Computed values

[HSE06] C (Fd-3m), Al on C's site next to O on C's site, charge -2, spin 1/2, about C1 symmetry, nucleus: C with 3 C at 1.47 to 1.54 Å and 1 Al at 2.21 Å, 2.92 Å from the atom with the most spin: smallest-magnitude principal value of the ¹³C hyperfine tensor = 24.6 MHz, principal ¹³C hyperfine coupling constant of intermediate magnitude = 25.0 MHz, largest-magnitude principal value of the ¹³C hyperfine tensor = 39.2 MHz, core-polarization correction to the ¹³C Fermi-contact hyperfine coupling = -4.66 MHz
[rev-vdW-DF2] (101) surface of α-cristobalite SiO2 with 4.9 Q³ silanols/nm², band of the antisymmetric deformation of CH3 bonded to Si (6 modes per cell) at the reacting site before the step O-SiMe3* + HfCl4 → O-HfCl3* + SiMe3Cl (earlier: SiMe3(NMe2) binds at O-H and loses NMe2 as HNMe2), 1.6 nm² cell (remark: such values missed their lab check in r2SCAN+rVV10): intensity-weighted mean harmonic frequency = 1414 cm-1
[rev-vdW-DF2 on r²SCAN+rVV10 geometries] BPSG dielectric containing three boron and two phosphorus atoms per 14 silicon atoms (represented by Si28B6P4O75), reaction P-O + H2S → P-SH + H-O of one molecule with one P-O bond, at one 1.59 Å bond picked as typical, with the attacked P bonded to 4 O, and the leaving O to 1 P and 1 Si at an angle of 129° to the bond (remark: not checked against measurements; the glass is a bond-switching model): energy of the pre-reaction complex relative to the gas-phase molecule and the bare glass = 0.48 eV
[rev-vdW-DF2] PtF6 adsorbed on Si-terminated PtSi(011) (axes b < a < c) precovered with 5.7 I per nm², 1.58 nm² cell (remark: this method missed its lab check on clean surfaces; the surface itself rearranges; includes a transfer of charge that depends on the cell, and is probably overstated; an adsorbed state may be short-lived; only a state on top of the layer, and a chemisorbed one may have been missed): Ead (negative = bound) = -2.68 eV
[HSE06] w-aluminium nitride, (Be_Al + V_N) complex, net spin 1 μB at charge +1 and 0 μB at charge 0: (+1/0) thermodynamic transition level above the valence band edge = 1.75 eV, (+1/0) thermodynamic transition level below the conduction band edge = 3.85 eV
[transition-state theory on r²SCAN+rVV10] Y2O3 (amorphous), one H2 molecule (remark: not checked against measurements; a learned potential made the glass; for the intact gas, which may also react with the glass; uncertain by an order of magnitude or more; a real film may be far more permeable; in some cells counted from a lower form of the glass, or a lower path may be missing): decadic logarithm of the gas permeability coefficient in mol/(m s Pa), low-concentration limit, 25 °C, median of 5 model cells = -42.0, decadic logarithm of the gas permeability coefficient in mol/(m s Pa), low-concentration limit, 200 °C, median of 5 model cells = -31.5, decadic logarithm of the gas permeability coefficient in mol/(m s Pa), low-concentration limit, 400 °C, median of 5 model cells = -26.3
[DD-RSH-CAM] tetragonal magnesium difluoride, Ru_i defect (remark: a lower state may be missing; a further charge may be stable; this method missed its lab check): minimum stable charge q_min = -2 e
[optB88-vdW//rev-vdW-DF2] TiF4* + H* → TiF3* + HF* step on the (0001) surface of Ti5Si3 with mixed Si/Ti termination (remark: this method puts whole depositions too far uphill; the program warned about an electronic state): reaction energy E_rxn, non-interacting separate adsorbates = 2.27 eV
[r²SCAN+rVV10] bare (-111) surface of monoclinic HfO2, C atom (bonded to 3 H and C) of intact adsorbed EtCOOH, coverage 0.76 per nm² (remark: at best metastable, as a reacted form is lower; a bond of the surface opens): r(C-H) = 1.09 Å, bond length d(C-C) = 1.52 Å, z coordinate relative to the highest non-hydrogen atom of the slab without adsorbate = 2.8 Å
[PBEsol on r²SCAN+rVV10 geometries] perovskite-phase RbNbO3, stress-free, space group Amm2, pseudocubic axes a ≤ b ≤ c (remark: this method missed its lab check; the perovskite cell is probably only metastable; one mode may be slightly unstable): ion-clamped dielectric constant in the a direction = 5.87, high-frequency dielectric constant along b = 4.96, optical-frequency dielectric constant for E ∥ c = 4.96
[r²SCAN+rVV10] polar orthorhombic (Pca21) Hf0.5Zr0.5O2 with Sc on 3.12% of the cation sites and H on 1.56% of the anion sites, stress-free, one quasi-random Zr16Hf15ScO63H cell, uniform polarization reversal with the polar and spacer layers swapping roles (remark: this method missed its lab check; another path to the same state is lower; real films switch at far lower fields): ideal coercive field from the steepest point of the switching energy profile, forward = 17.8 MV/cm, intrinsic coercive field from max. dE/dP along the path, backward switching = 16.7 MV/cm
[HSE06] 2H-molybdenum(IV) selenide (P6_3/mmc), Er_Mo defect (remark: a charge may not be stable; not checked against measurements): minimum stable charge q_min = -3 e